We ran r²SCAN+U on Tl2Cu3(SeO3)6 (P-1, no. 2) (remark: without scattering by spins) and found that its lattice thermal conductivity along the a axis at 300 K from the Boltzmann transport equation with r2SCAN+U is 1.99 W/mK, its lattice contribution to the thermal conductivity along b at 300 K (Peierls–Boltzmann equation, r2SCAN with a Hubbard U correction) is 1.09 W/mK, its κph ∥ c (300 K, BTE, r2SCAN with Hubbard U) is 0.99 W/mK, its lattice thermal conductivity along the most conductive direction at 300 K (BTE, r2SCAN+U) is 2.09 W/mK and its orientation-averaged κph at 300 K with all elements monoisotopic (Boltzmann transport, r2SCAN with a Hubbard U correction) is 1.34 W/mK.

We ran r²SCAN+rVV10 on Zn2GeTe4 (I-4) and found that its volume per atom is 29.6 Å3/atom.

When Ag2HgSnSe2S2 (C2, no. 5) is calculated with hybrid DFT (HSE06), the theoretical Eg is 0.73 eV.

When MgZr4N5 (I4/m) (start: r²SCAN) is calculated with G₀W₀@r²SCAN, the Z(EF) from r2SCAN-based G0W0 is 0.73, the band narrowing at EF from r2SCAN to G0W0 is -3 % and the r2SCAN+G0W0 occupied QP bandwidth is 7.86 eV.

We ran r²SCAN+rVV10 on ordered Hf0.2Ti0.8Te2 (P-3m1, no. 164) and found that its net spin moment is 0.00 Bohr magnetons per atom.

When the (121) surface of Ba3Ir (Pnma) is calculated with DFT (r2SCAN), the work function is 2.28 eV.

When ordered ZnTe0.5Se0.5 (I-42d, no. 122) is calculated with DFT (r2SCAN), the volume per atom is 25.5 Å3/atom.

We ran DFT (r2SCAN) on orthorhombic LaScO3 (Pnma, no. 62) and found that its highest principal lattice thermal conductivity (LTC) at 300 K from an r2SCAN phonon BTE calculation is 5.51 W/mK.